DFT (r2SCAN) predicts that Be on In's site next to N on P's site in zinc-blende InP [F-43m] (in its lowest form at each charge) has a relaxation volume (charge +2, Fermi level at the valence band top) of 15.3 Å³, a relaxation volume (charge +2, Fermi level at the conduction band bottom) of 42.7 Å³, a slope of the formation energy with tensile biaxial strain in the (001) plane (charge +2, Fermi level at the valence band top, minimum over orientations) of -91 meV/%, a slope of the formation energy with tensile biaxial strain in the (001) plane (charge +2, Fermi level at the valence band top, maximum over orientations) of 4 meV/%, a slope of the formation energy with tensile strain under uniaxial stress along [110] (charge +2, Fermi level at the valence band top, minimum over orientations) of -59 meV/% and a slope of the formation energy with tensile strain under uniaxial stress along [110] (charge +2, Fermi level at the valence band top, maximum over orientations) of 24 meV/%. PW6B95-D3(BJ)//ωB97X-D3(BJ) predicts that the gas-phase protolysis SiH(N(CH3)2)3 + CH3SH → Si(N(CH3)2)3(SCH3) + H2 (remark: the same calculation in ωB97M-V missed its lab check on activation energies) has an activation enthalpy at 298 K (from separated reactants, singlet path) of 159.3 kJ/mol. HSE06 on r2SCAN geometries gives an O atom (bonded to 2 In and 2 Zn; 3.93 Å from the defect) at interstitial H (charge +1; as a hydroxyl; nearest metals Zn at 2.4 Å, In at 2.7 Å, In at 2.7 Å, Zn at 2.9 Å and Zn at 3.0 Å) in a-InGaZnO (In:Ga:Zn = 2:1:3) (remark: such values missed their lab check; a learned potential made the glass) a quadrupole coupling C_Q of ¹⁷O of -1.98 MHz. binary-encounter-Bethe (BEB) theory on G0W0 levels//ωB97X-D3(BJ) predicts that gaseous AlMeBr (name: bromo(methyl)aluminium) (remark: not checked against measurements) has an electron-impact ionization rate coefficient (Maxwellian electrons, kT = 2 eV) of 5.8e-16 m³/s, an electron-impact ionization rate coefficient (Maxwellian electrons, kT = 3 eV) of 3.9e-15 m³/s, an electron-impact ionization rate coefficient (Maxwellian electrons, kT = 5 eV) of 2.1e-14 m³/s and an electron-impact ionization rate coefficient (Maxwellian electrons, kT = 10 eV) of 9.5e-14 m³/s. r2SCAN on HSE06 geometries predicts that the Nb_Si defect in zinc-blende SiGe [F-43m, cubic] (an ordered alloy, charge -1, spin 1, about Td symmetry, nucleus: Si with 4 Ge at 2.40 Å, 6.79 Å from the atom with the most spin, mean of 12 alike, the higher in isotropic coupling's size of 2 such) (remark: the isotropic part lacks core polarization) has an isotropic ²⁹Si hyperfine coupling a of 0.67 MHz and an axial ²⁹Si hyperfine coupling b (A∥ = a + 2b) of 0.05 MHz. rev-vdW-DF2//r2SCAN+rVV10 predicts that the etch step (*N)2(*NH)Si(NH2) + HF(g) + H2O(g) → (*N)(*NH)SiF(NH2) + *NH + H2O(g) (HF breaking the Si-N back bond (to *N), with H2O as the proton's relay) on amorphous Si3N4 with 4.3 NH2 and 4.3 NH per nm² (at the Si that starts bonded to N at 1.71, N at 1.71, N at 1.81 and N at 1.85 Å, whose 1.81 Å bond breaks, 1.16 nm² cell) (remark: r2SCAN+rVV10 missed its lab check on barriers; a lower path may exist; its edge-sharing tetrahedra may be unusually reactive; one patch of a glass that a learned potential made; one site of one small amorphous model; the surface is metastable, as it has a lower form) has an activation barrier (from the adsorbed state) of 1.36 eV, a transition-state energy (relative to the separated reactants) of -0.32 eV and a reverse barrier (from the adsorbed products) of 1.14 eV. DFT (r2SCAN) predicts that Ni on Zn's site in wurtzite ZnO [P63mc] (net spin 3 μB at charge +1 and 2 μB at charge 0) (remark: such values missed their lab check) has a relaxation energy (charge +1, from the geometry of charge 0) of 0.64 eV, a Huang Rhys factor (charge +1, from the geometry of charge 0) of 14, an effective phonon energy (charge +1, along the +1/0 configuration coordinate) of 40 meV, a relaxation energy (charge 0, from the geometry of charge +1) of 0.68 eV, a Huang Rhys factor (charge 0, from the geometry of charge +1) of 15 and an effective phonon energy (charge 0, along the +1/0 configuration coordinate) of 40 meV. HSE06 on r2SCAN geometries predicts that a Zn atom (neighbours O at 1.93, 2.06, 2.08 and 2.10 Å; H at 1.68 Å; nearest metal Ga at 2.96 Å; 1.68 Å from the defect) at an O vacancy holding one H (charge -1; as H on metal; the missing O was bonded to 2 Ga and 1 Zn; nearest metals Ga at 1.5 Å, Ga at 1.5 Å, Zn at 2.1 Å, Zn at 3.5 Å and Zn at 3.6 Å) in a-InGaZnO (In:Ga:Zn = 1:4:1) (remark: such values missed their lab check; a learned potential made the glass; metals trap two of the electrons, and in HSE06 such forms are almost never as stable as charge +1) has a quadrupole coupling C_Q of ⁶⁷Zn of -9.0 MHz and a field-gradient asymmetry η of 0.79.